{"compound": "cubic diamond (C)", "system": "complex formed by substitutional S and a native C interstitial (S_C–C_i), charge +1, spin 1/2, about C1 symmetry, nucleus: C with 3 C at 1.33 to 1.44 Å, part of the defect and with the most spin", "method": "PBEsol on HSE06 geometries", "carbon-13 contact hyperfine coupling [MHz]": 53.8, "axial component b of the carbon-13 hyperfine tensor (A∥ = a + 2b) [MHz]": 71.7, "site spin magnetisation (Voronoi-cell integration) [electrons]": 0.592}
{"compound": "4H-SiC", "space_group": "P63mc", "system": "Mg on Si's site next to O on C's site, 4H polytype, charge +1, spin 1/2, on the hexagonal site of C and the quasi-cubic site of Si, about C1 symmetry, nucleus: C with 3 Si at 1.85 to 1.86 Å and 1 Mg at 2.16 Å, with the most spin", "method": "r2SCAN on HSE06 geometries", "remark": "in a test radical the isotropic part was over 25% off the all-electron value", "carbon-13 contact hyperfine coupling [MHz]": 66.8, "axial component b of the carbon-13 hyperfine tensor (A∥ = a + 2b) [MHz]": 44.2}